DFT results

formula, space group, system, functional, result
Co2NiSi3, P-3m1, -, LDA, average DOS within approximately ±0.2 eV of the Fermi level 0.454 states/eV per atom
calcite-type aluminum orthoborate, -, "Mn-for-Al substitution (Mn_Al), 1 in 8", r2SCAN, total spin magnetic moment of the cell 4 μB; largest on-site spin moment 3.779 μB